First-principles data

formula & case & functional & remark & result \\
\hline
amorphous HfO2 with 6.7 OH per nm² & reaction [C4H9S]* + HfCp2Cl2 → Cl* + [C4H9S]Hf(C5H5)2Cl (HfCp2Cl2 = dichlorobis(cyclopentadienyl)hafnium) at a full inhibitor layer of butanethiol (bound by BuSH + OH* → C4H9S* + H2O; 3.3 per nm²), less one molecule per cell,, 1.19 nm² cell & r2SCAN+rVV10 & not checked against measurements; in the adsorbed product the ligand only bridges to the surface; one patch of a glass that a learned potential made & ΔE$_{rxn}$ (separated reactants → adsorbed products) -0.32 eV \\
a-Al$_{2}$O$_{3}$/a-InGaZnO$_{4}$ interface with a nearby oxygen vacancy & 1.5 Å into the amorphous InGaZnO4 from interface 1, total charge +2, reaction: H in the O vacancy + H on a nearby anion → the vacancy + H2 & r2SCAN & one path at one site in one model; not checked against measurements & E$_{TS}$ − E$_{IS}$ 1.33 eV \\
gas-phase formation of Mo(SiH$_{3}$)Cl$_{3}$ and SiH$_{3}$Cl from MoCl$_{4}$ and Si$_{2}$H$_{6}$ by silylation & - & ωB97X-D3(BJ) & - & reaction entropy ΔS$_{r}$ (298 K, 1 bar) 10.7 J/(mol K); change in zero-point energy on reaction 2.6 kJ mol⁻¹ \\
pristine copper (111) substrate & Ge atom (bonded to 3 Cu of the surface) of reacted GeCl2 (split into Ge (on Cu) and 2 × Cl (on Cu)), adsorbed at an areal density of 1.14/nm² & PBEsol ΔSCF on r2SCAN+rVV10 geometries & not checked against measurements; a 3p hole stands in for the 3d one; other products may be lower & XPS chemical shift of Ge 3d5/2 vs. Ge bonded to 2 Cl in GeCl$_{2}$(g) (adsorbate-free surface work function added) -4.98 eV \\
F on O's site in amorphous InGaZnO4 & at an O site originally bonded to Ga at 1.85 Å, Zn at 2.05 Å, In at 2.16 Å, In at 2.55 Å & HSE06 (relaxed in HSE06) & a learned potential made the glass; not checked against measurements; one site in one model & V_O filling energy per ½F$_{2}$ (charge 0 vacant, +1 occupied, ε$_{F}$ at the CBM, negative if energy is released) -4.63 eV; V_O filling energy per ½F$_{2}$ (charge +2 vacant, +1 occupied, ε$_{F}$ at the CBM, negative if energy is released) -4.67 eV \\
amorphous Ga-Zn-O with Ga:Zn = 1:5 & O atom (bonded to 1 Ga and 2 Zn; 3.03 Å from the defect) at an O vacancy holding one H (charge +1; as H on metal; the missing O was bonded to 4 Zn; nearest metals Zn at 1.7 Å, Zn at 2.1 Å, Zn at 2.8 Å, Zn at 3.2 Å and Zn at 3.6 Å) & LAK on r2SCAN geometries & such values missed their lab check; a learned potential made the glass; includes a lasting rearrangement of the glass & NQCC C_Q for ¹⁷O 4.52 MHz \\
(0001) face of ruthenium with 25% of its hcp hollows filled by oxygen in a 2×2 superstructure & surface Ru atom (bonded to 2 H and 9 Ru, and to Si of the adsorbate; 1.1 Å below the adsorbate-free surface's top heavy atom) beside reacted SiH3(NiPr2) (split into C6H14NSi (on O and Ru) and 3 × H (on Ru)), adsorbed at an areal density of 0.99/nm² & RPBE ΔSCF on r2SCAN+rVV10 geometries & its lab check passed, but had no case like this; other products may be lower & Ru 3d5/2 binding energy (referenced to the Fermi level, calibrated to one measured line) 279.73 eV; Ru 3d5/2 relative binding energy (substrate line set to zero) -0.27 eV \\
Si dangling bond (backed by three O) with added O near the interface of SiO2 on the polar faces of 4H-SiC & depth 4.6 Å in a-SiO$_{2}$ from interface 1, on Si-face 4H-SiC (0001) & HSE06 & one site in one model; the site was built around H, so may be tight; a lower structure may be missing; not checked against measurements & E$_{bind}$ of O (isolated-atom reference, positive = stable against loss of the atom), same charge 0 with and without the atom 4.98 eV; E$_{b}$(O) (free-atom reference, E$_{F}$ = E$_{V}$ of 4H-SiC, positive if bound) 2.91 eV \\
a free-standing (101) film of 6 cation layers cut from rutile (P42/mnm) TiO2 & 2×1 cell, with 2 × (O replaced by 2 F) on each face per 50 Å² cell & r2SCAN on r2SCAN+rVV10 geometries & not checked against measurements; these methods wrongly put other TiO2 phases below rutile & energy relative to the bulk rutile (P42/mnm) phase and free HF and H2O at 0 K -22.2 meV per cation \\
gaseous CoCp(C2Me2)(CO) & C2Me2: 2-butyne & PBE0-D3(BJ) & - & shortest Co-C bond length (center to ligand) 1.717 angstrom; max. Co-C bond length (central atom to ligand) 2.102 angstrom; IAO partial charge of the central Co atom 0.76 e; QTAIM atomic charge q(Co) at the central atom 0.64 e \\
the aqueous conversion of [Pb(H2PO4)(H2O)4]⁺ (roughly square pyramidal, singlet, ligand bound by 1 phosphoryl O, protonated at phosphoryl O ×2) to [Pb(H2PO4)(H2O)5]⁺ (pentagonal pyramidal, singlet, ligand bound by 1 phosphoryl O, protonated at phosphoryl O ×2) & balanced by liquid water; ligand, in any protonation state: phosphate & LC-ωPBE-D3(BJ)/SMD//B3LYP-D4 with no outer waters & not checked against measurements & standard Gibbs free energy change at 25 °C 10.6 kJ mol⁻¹ \\
isolated neutral Pd–Tl diatomic system & lowest-energy state found, separate α and β spatial orbitals & scalar-relativistic r2SCAN & - & ⟨S²⟩ at 0.4 Å 0.76; ⟨S²⟩ at 0.45 Å 0.76; ⟨S²⟩ at 0.5 Å 1.76; ⟨S²⟩ at 0.6 Å 0.75; ⟨S²⟩ at 0.7 Å 0.76; ⟨S²⟩ at 0.8 Å 0.76 \\
amorphous Al$_{2}$O$_{3}$ with 7.2×10¹⁴ F atoms/cm² & reaction Al* + 3 F* + 3 Hhfac(g) → Al vacancy + Al(hfac)3(g) + 3 HF(g) at a top Al atom (originally bonded to 2 O and 2 F), surface unit cell of 1.11 nm² & ωB97M-V//r2SCAN+rVV10 & r2SCAN+rVV10 missed its lab check on which materials etch; one patch of a glass that a learned potential made; the surface is metastable, as it has a lower form & overall reaction energy per removed atom 1.57 eV \\
polar orthorhombic (Pca21) Hf0.5Zr0.5O2 with Sr on 3.12% of the cation sites and compensating vacancies on 1.56% of the O sites & stress-free, one quasi-random Zr16Hf15SrO63 cell, single domain, axis 1 the long one and 3 along the polarization as counted from fluorite & r2SCAN+rVV10 & - & e33^clamped-ion 0.59 C/m2; e33 − e33^(0), with e33^(0) the clamped-ion term -2.08 C/m2; clamped-ion elastic constant C33 426 GPa \\
isolated neutral F–W diatomic system & lowest state found, E(AB) − E(A) − E(B) & scalar-relativistic LDA & not checked against measurements & interaction energy at a separation of 0.2 Å 10372.9 eV; interaction energy at a separation of 0.25 Å 6360.2 eV; interaction energy at a separation of 0.3 Å 4105.3 eV; interaction energy at a separation of 0.35 Å 2723.4 eV; interaction energy at a separation of 0.4 Å 1871.3 eV; interaction energy at a separation of 0.45 Å 1327.0 eV \\
e + GeH$_{2}$FCl → H + GeHFCl+ + 2e (dissociative ionization, gas phase) & - & B2GP-PLYP-D3(BJ)//ωB97X-D3(BJ) & not checked against measurements & E$_{th}$ (thermochemical, 0 K) 11.90 eV \\